At the PBEsol level, ZnCd2Se3 in No. 9 shows a lowest optical-branch frequency at the BZ center (negative for an imaginary mode) of 37.09 cm-1. At the PBEsol level, Mg3VO4 in No. 13 ((100) in-plane biaxial strain of -3.6%) shows a lowest optical-branch frequency at the BZ center (negative for an imaginary mode) of 121.7 cm-1. According to PET-OMat-S (machine-learned potential), TiTaNbC3 in No. 99 has a lowest optical-branch frequency at the BZ center (negative for an imaginary mode) of 86.89 cm-1. At the PET-OMat-S+D3(BJ) (machine-learned potential) level, AgPbAlTe3 in No. 8 shows a lowest optical-branch frequency at the BZ center (negative for an imaginary mode) of 23.09 cm-1. According to PET-MAD-S 1.6 (machine-learned potential), ZnTlAlSe3Te in No. 1 (biaxially strained by -1.5% in the (001) plane, cell otherwise fixed) has a lowest optical-branch frequency at the BZ center (negative for an imaginary mode) of 56.84 cm-1. According to r²SCAN, Sr3S2Te in P-3m1 has a lowest optical-branch frequency at the BZ center (negative for an imaginary mode) of 76.22 cm-1, a κ_l,avg (300 K) of 4.084 W/(m K), a κ_L perpendicular to c at room temperature of 3.991 W/(m K), a c-axis phonon thermal conductivity κ_ph at room temperature of 4.271 W/(m K) and a mean κ_lat of the monoisotopic crystal at room temperature of 4.132 W/(m K). At the HSE06 level, Zr2InGa in P4/mmm shows a lowest optical-branch frequency at the BZ center (negative for an imaginary mode) of 97.03 cm-1. At the PET-OMat-S (machine-learned potential) level, CrMn2Ni in No. 225 shows a lowest optical-branch frequency at the BZ center (negative for an imaginary mode) of 201.8 cm-1. According to r²SCAN+D4, RbMgTlF4 in No. 107 ((001) in-plane biaxial strain of -1.2%) has a lowest optical-branch frequency at the BZ center (negative for an imaginary mode) of 56.51 cm-1, a ⟨ε_∞⟩ of 2.664, a mean long-wavelength refractive index of 1.632 and a birefringence n_∥ − n_⊥ relative to the optic axis of -0.060. According to rVV10, Mo3SnS7Te in No. 156 (-0.5% axial strain in the [1-100] direction) has a lowest optical-branch frequency at the BZ center (negative for an imaginary mode) of 13.79 cm-1. At the r²SCAN level, MgHgS2 in No. 166 (under an applied pressure of 2 GPa) shows a lowest optical-branch frequency at the BZ center (negative for an imaginary mode) of 80.42 cm-1. At the PET-OMAD-S+D3(BJ) (machine-learned potential) level, Al4SbP3 in No. 4 shows a lowest optical-branch frequency at the BZ center (negative for an imaginary mode) of 71.99 cm-1. At the PET-MAD-S 1.6 (machine-learned potential) level, ScAgCuIn in No. 216 shows a lowest optical-branch frequency at the BZ center (negative for an imaginary mode) of 100.7 cm-1. At the r²SCAN+D3(BJ) level, Y2In2Se5S in No. 8 (-4.5% axial strain in the [001] direction) shows a lowest optical-branch frequency at the BZ center (negative for an imaginary mode) of 23.53 cm-1. According to r²SCAN+D4, NaAgF2 in No. 194 has a lowest optical-branch frequency at the BZ center (negative for an imaginary mode) of 51.88 cm-1, a ⟨ε_∞⟩ of 2.693, a mean long-wavelength refractive index of 1.641 and a birefringence n_∥ − n_⊥ relative to the optic axis of -0.079. According to PBEsol, GaAl6Sb7 in No. 160 has a lowest optical-branch frequency at the BZ center (negative for an imaginary mode) of 27.58 cm-1.